Calculated properties

formula, symmetry, case, theory, remark, result
amorphous Ga-Zn oxide (Ga:Zn = 1:1), -, "O atom (bonded to 2 Ga and 2 Zn at 1.86 to 2.22 Å), defect-free, quenched sample 2", r2SCAN meta-GGA, such values missed their lab check; a learned potential made the glass, quadrupole coupling C_Q of ¹⁷O -3.39 MHz; field-gradient asymmetry η 0.82
reaction SiClOC(CH3)(CHC(CH3)(O))* → acac* + SiCl* on Ni/Si-terminated NiSi(010) (axes b < a < c), -, acac: acetylacetonate, r2SCAN+rVV10//rev-vdW-DF2, not checked against measurements, reaction energy (each species adsorbed separately) -0.31 eV
substitutional I on one Si site 3.1 Å below the Si-terminated C54-TiSi2(111) surface, -, axes chosen so that a < b < c, rev-vdW-DF2, the clean surface is partly reconstructed, height of I above the clean surface's top atoms -3.06 Å; displacement of I from the lattice site 0.08 Å; distance from I to the nearest Ti 2.62 Å; distance from I to the nearest Si 2.76 Å; Bader charge of I -0.64 e; largest displacement of a host atom 0.48 Å
the gas-phase dissociative electron attachment e⁻ + Rh(acac)3 → Rh(acac)2⁻ + acac, -, acac: acetylacetonato, B2GP-PLYP-D3(BJ)//ωB97X-D3(BJ), not checked against measurements, thermochemical threshold energy at 0 K 1.45 eV
gaseous RuF, -, name: ruthenium monofluoride, ωB97M-V//ωB97X-D3(BJ), -, Ru 4d share of the orbital emptied by vertical ionization 94 %; F 2p share of the orbital emptied by vertical ionization 5 %; root-mean-square radius of the orbital emptied by vertical ionization 1.1 Å
aqueous-phase attack of the OH⁻ ion that cleaves the Si–N bond of SiF3-NHSi(OH)3 (a cluster representing silicon nitride), -, "extra explicit waters: 3, etchant: 1 M, mechanism: associative", ωB97M-V/SMD//B3LYP-D4, this method missed its lab check, electronic energy of the third intermediate relative to the separated reactants (adduct) -180.2 kJ/mol; electronic energy of the fourth transition state relative to the separated reactants (Si-N breaks) -164.0 kJ/mol; electronic energy of the product complex relative to the separated reactants -200.6 kJ/mol
AuBr4⁻ (aq), -, "singlet, square-planar structure", ωB97M-V/SMD//B3LYP-D4 with no outer waters, -, HOMO energy -9.246 eV; LUMO energy (may be a diffuse state) -2.290 eV; continuum solvation energy -178.1 kJ/mol; dipole moment (about the center of mass) 0.00 D
otherwise H-covered Ge(001)-2×1, -, "reaction AsH3(g) → AsH2* + H* (dissociative adsorption) at the two atoms of one dimer (bare Ge and bare Ge), 2.56 nm² cell", r2SCAN+rVV10, -, As-Ge distance at the transition state (a bond that the reaction forms) 2.48 Å; H-Ge distance at the transition state (a bond that the reaction forms) 2.08 Å; As-H distance at the transition state (a bond that the reaction breaks) 1.67 Å; lower bound on the transition state's imaginary frequency 815 cm-1
V_N near the Si3N4/GaN interface on the polar faces of GaN, -, "0.8 Å into the GaN from interface 2, the N face, (000-1), of GaN against Si3N4, total charge +1, reaction: the N vacancy + H2 → 2 H on its cations", r2SCAN meta-GGA, one path at one site in one model; the H2 is bound to the site; not checked against measurements, reverse barrier 1.34 eV
2×1-reconstructed clean Si(001), -, "reaction NH3(g) → NH2* + H* (dissociative adsorption) at neighbouring atoms of two dimers in one row (bare Ge and bare Ge), 2.36 nm² supercell", transition-state theory on rev-vdW-DF2//r2SCAN+rVV10, "r2SCAN+rVV10 missed its lab check on barriers; a state with two lone dangling bonds may have a lower, spin-polarized form; the adsorbed state is at another site", "log10 of the rate constant of crossing the barrier in s⁻¹ (from the adsorbed state, 400 °C) 1.8; log10 of the rate constant of crossing the barrier in s⁻¹ (from the adsorbed state, 600 °C) 4.2; log10 of the rate constant of crossing the barrier in s⁻¹ (from the adsorbed state, 800 °C) 5.8; log10 of the rate constant of crossing the barrier in s⁻¹ (from the adsorbed state, 1000 °C) 6.9"
Si2H6* → 2 SiH3* on N(CH3)2-precovered Mo(110) (4.5 N(CH3)2/nm²), -, supercell area of 1.12 nm², harmonic transition-state theory on r2SCAN+rVV10//rev-vdW-DF2, "the same calculation in rev-vdW-DF2 missed its lab check on clean surfaces' barriers; it may split as it lands; only an estimate, as no saddle converged", log10 of the forward rate constant in s⁻¹ (200 °C) 2.5; log10 of the forward rate constant in s⁻¹ (300 °C) 3.7; log10 of the forward rate constant in s⁻¹ (400 °C) 4.6
otherwise H-covered AlN(0001), -, "reaction NH2* + H* → NH3(g) (recombinative desorption) at two neighbouring top atoms (Al-NH2 and Al-H), H on three top atoms in four, 1.00 nm² cell", r2SCAN+rVV10, the surface rearranged as it relaxed, "change in the cell's outward dipole (at the transition state, from the surface before the step) 0.05 e Å; change in the cell's outward dipole (after the step, with any gaseous product gone, from the surface before the step) -0.24 e Å"
non-crystalline In–Ga–Zn oxide with [In]:[Ga]:[Zn] = 2:1:2, -, "Ga atom (bonded to 4 O; 3.39 Å from the defect) at an O vacancy holding one H (charge -1; as H on metal; the missing O was bonded to 3 In and 1 Ga; nearest metals Ga at 1.6 Å, In at 2.2 Å, In at 2.4 Å, In at 2.5 Å and Ga at 3.4 Å)", r2SCAN meta-GGA, "not checked against measurements; a learned potential made the glass; the structure isn't a minimum in HSE06; it may ionize in a larger cell; metals trap two of the electrons, and in HSE06 such forms are almost never as stable as charge +1; without the cell's charged background, about 0.2 eV higher per unit of positive charge; with the core hole its sign may differ", initial-state Ga 1s binding-energy shift (relative to its element's mean in the defect-free film) -0.20 eV; initial-state Ga 1s binding-energy shift (relative to the same atom without the defect) -0.06 eV
first intermediate in the aqueous cleavage of the Ge-O bond of Ge(OH)2F-OSiH3 (a cluster model of SiGe's oxide) by H3PO4, -, "3 further explicit waters, etchant at 1 mol/L, associative path; at this point: adduct", ωB97M-V/SMD//B3LYP-D4, -, Ge-O Wiberg bond order (bond to the leaving group) 0.66; intrinsic atomic orbital charge on the central Ge 1.78 e; intrinsic atomic orbital charge on the leaving O -0.96 e
α-Al2O3, "R-3c, rhombohedral", "Pd dopant on an Al site, lowest formation energy configuration for each q", HSE06 hybrid DFT, the supercell may bias an open shell's anisotropy; not checked against measurements, lowest principal value of the elastic dipole (positive if it expands the crystal) (charge 0) 9.0 eV; middle principal value of the elastic dipole (positive if it expands the crystal) (charge 0) 9.7 eV; highest principal value of the elastic dipole (positive if it expands the crystal) (charge 0) 16.3 eV
gaseous SiCl2(OEt), -, name: dichloro(ethoxo)silicon, B2GP-PLYP-D3(BJ)//ωB97X-D3(BJ), not checked against measurements, vertical ionization energy 8.45 eV; adiabatic ionization energy 7.08 eV; vertical electron affinity 1.25 eV; adiabatic electron affinity 2.48 eV; anion vertical detachment energy 3.44 eV
the aqueous equilibrium [Mn(H2O)6]²⁺ + C2H4O7P2⁴⁻ ⇌ [Mn(C2H4O7P2)(H2O)4]²⁻ + 2 H2O, -, "ligand, in any protonation state: 1-hydroxyethane-1,1-diphosphonate", ωB97M-V/SMD//B3LYP-D4 with 12 explicit outer waters, this method missed its lab check; the method's mean absolute error on like measurements is 1.8 log units, log10 of the binding constant at 25 °C 14.3; standard Gibbs energy of reaction at 25 °C -81.9 kJ/mol
the gas-phase dissociative electron attachment e⁻ + CF3Cl → CF2Cl + F⁻, -, -, B2GP-PLYP-D3(BJ)//ωB97X-D3(BJ), not checked against measurements, thermochemical threshold energy at 0 K 1.77 eV
neutral Cu atom interacting with a neutral W atom in vacuum, -, lowest-energy electronic state found, scalar-relativistic r2SCAN, -, highest occupied orbital energy (0.35 Å apart) -5.06 eV; highest occupied orbital energy (0.4 Å apart) -5.55 eV; highest occupied orbital energy (0.45 Å apart) -4.87 eV; highest occupied orbital energy (0.5 Å apart) -4.83 eV; highest occupied orbital energy (0.6 Å apart) -4.59 eV; highest occupied orbital energy (0.7 Å apart) -4.99 eV
pseudomorphic Mo on Ir(100), -, -, RPBE, the same calculation in r2SCAN+rVV10 missed its lab check on wetting, "energy per atom to add monolayer 1 from the unstrained bulk metal (negative if it wets) 0.04 eV; energy per atom to add monolayer 2 from the unstrained bulk metal 0.04 eV; energy per atom to add monolayer 3 from the unstrained bulk metal 0.40 eV; change in surface energy from the first monolayer, against the bulk metal 0.08 J/m²; binding energy per atom of the first monolayer against free atoms (positive if bound) 5.61 eV; energy per atom to bury the first monolayer under the substrate's top layer -0.89 eV"
non-crystalline In–Ga–Zn oxide with [In]:[Ga]:[Zn] = 1:1:2, -, "O atom (bonded to 1 In and 3 Zn; 3.35 Å from the defect) at an O vacancy holding two H (charge 0; as two H on metals; the missing O was bonded to 1 In, 1 Ga and 2 Zn; nearest metals In at 1.9 Å, Zn at 2.4 Å, Zn at 2.4 Å, Ga at 2.7 Å and Zn at 3.4 Å)", r2SCAN meta-GGA, such values missed their lab check; a learned potential made the glass; includes a lasting rearrangement of the glass, quadrupole coupling C_Q of ¹⁷O -3.34 MHz; field-gradient asymmetry η 0.59
Nb(110) at a terrace loading of 0.8 F/nm², -, "etch step *Nb + *F → NbF(g) (the Nb is an adatom, and takes F from the terrace), 1.23 nm² supercell", transition-state theory on r2SCAN+rVV10, not checked against measurements; a higher saddle may lie on the way; the products lie above the transition state, log10 of the rate constant of crossing the barrier in s⁻¹ (25 °C) 4.2; log10 of the rate constant of crossing the barrier in s⁻¹ (250 °C) 8.0; log10 of the rate constant of crossing the barrier in s⁻¹ (600 °C) 10.0
amorphous InGaZnO4 of low density (5.53 g/cm³), -, "Zn atom (bonded to 4 O; to 5 O without the defect; 3.73 Å from the defect) at an O vacancy holding one H (charge -1; as H on metal; the missing O was bonded to 4 In; nearest metals In at 1.9 Å, In at 2.0 Å, In at 2.5 Å, In at 2.7 Å and Ga at 3.6 Å)", HSE06 on r2SCAN geometries, "such values missed their lab check; a learned potential made the glass; metals trap two of the electrons, and in HSE06 such forms are almost never as stable as charge +1; includes a lasting rearrangement of the glass", quadrupole coupling C_Q of ⁶⁷Zn 13.5 MHz
"Ce-doped m-Hf0.25Zr0.75O2 (P21/c), 3.12 cat% Ce", -, "unstressed, disorder represented by a single Zr24Hf7CeO64 quasirandom cell", HSE06 on r2SCAN+rVV10 geometries, not checked against measurements, calculated band gap (counting any defect levels) 4.1 eV